potassium niobium oxide (Amm2), positive charge carriers (holes); HSE06 + SOC; (S²σ/τ)_max at T = 300 K: 27 ×10¹⁰ W/(m K² s); (S²σ/τ)_max at T = 600 K: 58 ×10¹⁰ W/(m K² s); (S²σ/τ)_max at T = 900 K: 83 ×10¹⁰ W/(m K² s)
KEuPdO3 (C2/m); DFT-r2SCAN; magnetization M: 1.0 Bohr magnetons per atom
Na2HgO2 (I4/mmm), electrons; HSE06 + SOC; Seebeck coefficient (1e+18 cm⁻³ doping, 300 K): -607 uV/K; Seebeck coefficient (1e+19 cm⁻³ doping, 300 K): -408 uV/K; Seebeck coefficient (1e+20 cm⁻³ doping, 300 K): -212 uV/K; Seebeck coefficient (1e+21 cm⁻³ doping, 300 K): -45 uV/K
BaZnBO<sub>3</sub>F (P-6); DFT-r2SCAN; average second-order on-site IFC of Ba atoms: 93 N/m; average second-order on-site IFC of Zn atoms: 189 N/m; average second-order on-site IFC of B atoms: 627 N/m; average second-order on-site IFC of O atoms: 320 N/m; average second-order on-site IFC of F atoms: 62 N/m